Formula  Symmetry  Case  Functional  Remark  Highest Γ-point phonon frequency [cm⁻¹]
monoclinic Be2Sn2PAs3  No. 5  -1.5% biaxial strain in the (001) plane  hybrid DFT (HSE06)  without LO-TO splitting  584
TiIrGe  P-6m2  -1.5% uniaxial strain along [0001]  PET-OMat-S (machine-learned potential)  without LO-TO splitting  255
tetragonal MgHg2Zn2S5  No. 119  -  DFT-PBEsol  without LO-TO splitting  376
hexagonal YFCl2  No. 194  on the lattice of YFBr2  DFT (LDA)  without LO-TO splitting  392
cubic HgAt  No. 216  on the lattice of AgAt  PET-MAD-S 1.6 (machine-learned potential)  without LO-TO splitting  99
tetragonal Sn3HfO8  No. 115  at 2.5 GPa  PET-MAD-S 1.6+D3(BJ) (machine-learned potential)  without LO-TO splitting  781
hexagonal Sc3CuZn3Si2  No. 189  -  DFT-PBEsol  without LO-TO splitting  352
rhombohedral Zn5S2SeTe2  No. 160  +1% uniaxial strain along [1-100]  hybrid DFT (HSE06)  without LO-TO splitting  325
monoclinic LiSe2  No. 14  -  DFT-PBEsol  without LO-TO splitting  358
tetragonal Ti2WIn  No. 123  -  hybrid DFT (HSE06)  without LO-TO splitting  306
SrMn2As2  P-3m1  on the lattice of SrMn2P2  DFT (r2SCAN)  doubtful: it relaxed to a cell whose proportions differ from the given one's by over 8%; without LO-TO splitting  231
trigonal CaMgPd2Ge2  No. 164  -  DFT-PBEsol  without LO-TO splitting  273
tetragonal AgCu  No. 141  -  DFT-PBEsol  without LO-TO splitting  210
KSrCO3F  P-6m2  -  DFT-PBEsol  without LO-TO splitting  1429
hexagonal CuZnAs  No. 186  +2.4% biaxial strain in the (11-20) plane  PET-MAD-S 1.6 (machine-learned potential)  without LO-TO splitting  223
tetragonal In4AlSb5  No. 119  +2.25% shear strain between [110] and [001]  DFT-PBEsol  without LO-TO splitting  299
CaPdAl6  P4/mmm  -2.4% biaxial strain in the (001) plane, other dimensions held  SG4  without LO-TO splitting  434
monoclinic CsBeBrCl2  No. 9  +1.2% uniaxial strain along [100]  DFT (r2SCAN)  without LO-TO splitting  597
CoNi  Pm-3m  -  PET-OMat-S (machine-learned potential)  without LO-TO splitting  230
trigonal Cu3Ni4Ge2  No. 164  -  DFT-PBEsol  without LO-TO splitting  255
monoclinic N2S3O  No. 9  at 8 GPa  MACE-MPA-0+D3(BJ) (machine-learned potential)  doubtful: it relaxed to a cell whose proportions differ from the given one's by over 8%; without LO-TO splitting  1020
MgZn4S5  R-3m  -  DFT-PBEsol  without LO-TO splitting  360
cubic PdAg7  No. 225  -  DFT-PBEsol  without LO-TO splitting  188
tetragonal TaNb3Se2  No. 99  -3% biaxial strain in the (001) plane  HSE06+D3(BJ)  without LO-TO splitting  282